Calculated properties

Ta₃Te₄Se₂ in C2/m
functional: r²SCAN+rVV10
reflectance (450 nm): 33 %
reflectance (550 nm): 40 %
reflectance (633 nm): 40 %
reflectance (650 nm): 41 %

Ba3NiIr2O9 in P63/mmc
functional: r²SCAN+U
computed whole band gap of the insulating spin: 2.76 eV